First-principles data

Co3NiSi8 (C2/m), -1.5% biaxial strain in the (100) plane by GFN1-xTB (tight binding) => ΔE vs. the undeformed cell 3.956 meV atom⁻¹, direction-averaged in-plane stress σip (positive for tension) -3.194 GPa
intermetallic SrMg (Pm-3m, no. 221) by PBE => average DOS within approximately ±0.2 eV of the Fermi level 0.904 states/eV per atom, average Fermi velocity 4.698 10⁵ m/s
As2CdS6Sn, nanosheet, on the lattice of CdP2SnS6 by PBEsol => average nearest-neighbor distance 2.298 Å, separation of the outermost nuclei along the surface normal 3.539 Å, As-site bond length averaged over the 4 nearest neighbours 2.249 Å
rubidium platinum carbide (Rb2PtC2) (P-3m1, no. 164) by GW (G₀W₀@PBEsol) => calculated lowest direct band-gap energy E_dir 1.569 eV